SCAN+rVV10 predicts that a nanosheet of PdSeICl (P-1, #2) (1 ML) has a VBM depth below vacuum of 6.07 eV.
HSE06 predicts that the (010) surface of Mn2TiSe4 (Cm) (3.5 Å film) has a VBM depth below vacuum of 6.32 eV.
LDA gives a (100) slab of AgYCaS₃ (P2₁/m, #11) (thickness t = 14.6 Å) a VBM depth below vacuum of 5.62 eV.
HSE06 predicts that a (100) slab of BiPO₄ (Cmcm, #63) (thickness t = 7.0 Å) has a VBM depth below vacuum of 7.07 eV.
LDA predicts that a nanosheet of YLiI₄ (P2/m, #10) (number of layers: 2) has a VBM depth below vacuum of 6.38 eV.
HSE06 predicts that a (11-20) slab of ordered In₀.₅Al₁.₅NP (P3m1, #156) (thickness t = 3.5 Å) has a VBM depth below vacuum of 6.16 eV.
HISS gives the (100) surface of NaHgPS4 (I-4) (9.5 Å film) (remark: doubtful: the cells may differ in a second way, such as a distortion that only some of them made, so their differences needn't come from the stated change) a VBM depth below vacuum of 6.82 eV.
PBEsol gives a (110) slab of RbPS₃ (Immm, #71) (thickness t = 16.1 Å) a VBM depth below vacuum of 5.15 eV.
vdW-DF3-opt1 predicts that a (100) film of Pb2SnS3 (about 8 Å thick ({110} on the underlying cubic axes)) has a VBM depth below vacuum of 4.74 eV.
mBEEF gives the (100) surface of FrK2NbO4 (I-42m) (16.2 Å film) a VBM depth below vacuum of 5.62 eV.
HSE12s gives a (100) slab of PtCs₂H₄ (P4₂/mnm, #136) (thickness t = 9.1 Å) a VBM depth below vacuum of 4.98 eV.
r2SCAN gives a (11-20) slab of AlAgSe₂ (R-3m, #166) (thickness t = 5.6 Å) a VBM depth below vacuum of 5.78 eV.
HSE06 gives a (11-20) slab of Ga₃B₂P₃Sb₂ (R3m, #160) (thickness t = 7.5 Å) a VBM depth below vacuum of 5.26 eV.
r²SCAN+D3(BJ) predicts that a (010) slab of ordered AlP₀.₂As₀.₂Sb₀.₆ (Imm2, #44) (thickness t = 8.4 Å) has a VBM depth below vacuum of 5.06 eV.
mBEEF predicts that a (11-20) slab of HfBaAs₂ (R-3m, #166) (thickness t = 4.0 Å) has a VBM depth below vacuum of 4.10 eV.
revTPSS predicts that a nanosheet of MoTe₂ (P-6m2, #187) (number of layers: 4) has a VBM depth below vacuum of 4.96 eV. When MoTe2 (P63/mmc) is measured, the ionisation energy is 4.9 eV ((0001) face, photoemission).
r2SCAN predicts that a (100) slab of CaNaClBr₂ (Cmcm, #63) (thickness t = 4.1 Å) has a VBM depth below vacuum of 7.13 eV.
HISS gives a neutral vacancy on the sulfur sublattice (VS) in a sheet of ordered GaTe₀.₅S₀.₅ (48-atom simulation cell) (remark: doubtful) a VBM depth below vacuum of 5.35 eV.
r2SCAN predicts that the (001) surface of Sr2NbN3 (C2/c) (18.7 Å film) has a VBM depth below vacuum of 4.10 eV.
vdW-DF predicts that a (001) slab of VHfO₄ (P2₁/c, #14) (thickness t = 9.7 Å) has a VBM depth below vacuum of 5.05 eV.
PBEsol gives a (010) slab of Al₂InP₂As (Cm, #8) (thickness t = 4.0 Å) a VBM depth below vacuum of 5.72 eV.
PBEsol gives a (010) slab of Ga₂S₂Te (Cc, #9) (thickness t = 6.9 Å) a VBM depth below vacuum of 5.47 eV.
LDA predicts that Se substituting for O (site 1 of 3) in a sheet of AsO2 (1 in 16) (remark: doubtful) has a VBM depth below vacuum of 7.37 eV.
LDA gives the (010) surface of Pb5S2SeTe2 (C2/m) (4.4 Å film) a VBM depth below vacuum of 4.78 eV.